We ran r2SCAN on rhombohedral lutetium sulfide (R-3m, rhombohedral) and found that its energy at which optical absorption first reaches 10 per micrometre is 3.292 eV, its R at 589 nm is 19.92 %, its n(589 nm) is 2.612, its k at 589 nm is 0.000, its n(193 nm) is 2.207 and its k at 193 nm is 1.500. When triclinic NaSO4 (P-1, triclinic) is calculated with DD-r²SCANH, the energy at which optical absorption first reaches 10 per micrometre is 11.30 eV, the R at 589 nm is 3.242 %, the n(589 nm) is 1.439, the k at 589 nm is 0.000, the n(193 nm) is 1.491 and the k at 193 nm is 0.000. We ran PBEsol on tetragonal Zr2Pd2InP (I-42d, tetragonal) (+2.25% biaxial strain parallel to (100)) and found that its energy at which optical absorption first reaches 10 per micrometre is 1.162 eV, its R at 589 nm is 52.24 %, its n(589 nm) is 4.642, its k at 589 nm is 2.654, its n(193 nm) is 1.746 and its k at 193 nm is 2.709. When tetragonal perovskite strontium stannate (uniaxial strain ε = -2.4% along [110]) is calculated with PBEsol, the energy at which optical absorption first reaches 10 per micrometre is 3.433 eV, the R at 589 nm is 14.86 %, the n(589 nm) is 2.255, the k at 589 nm is 0.004, the n(193 nm) is 2.509 and the k at 193 nm is 0.766. We ran r²SCAN+D4 on MgZnGa2Al2O8 (Imm2) and found that its energy at which optical absorption first reaches 10 per micrometre is 5.436 eV, its R at 589 nm is 8.431 %, its n(589 nm) is 1.818, its k at 589 nm is 0.000, its n(193 nm) is 2.037 and its k at 193 nm is 0.263. We ran mTASK on monoclinic Si3GeC6 (Cm, monoclinic) (uniaxial strain ε = +2.4% along [100]) and found that its energy at which optical absorption first reaches 10 per micrometre is 4.194 eV, its R at 589 nm is 21.29 %, its n(589 nm) is 2.713, its k at 589 nm is 0.019, its n(193 nm) is 3.458 and its k at 193 nm is 1.021. When trigonal CaSn2S3 (P-3m1, trigonal) (P = 3 GPa) is calculated with r²SCANh+SOC, the energy at which optical absorption first reaches 10 per micrometre is 2.207 eV, the R at 589 nm is 37.02 %, the n(589 nm) is 4.074, the k at 589 nm is 0.359, the n(193 nm) is 1.336 and the k at 193 nm is 2.205. When Sr4GeSeI2 (P2/m) is calculated with r2SCAN, the energy at which optical absorption first reaches 10 per micrometre is 1.580 eV, the R at 589 nm is 24.19 %, the n(589 nm) is 2.677, the k at 589 nm is 0.778, the n(193 nm) is 2.134 and the k at 193 nm is 1.236.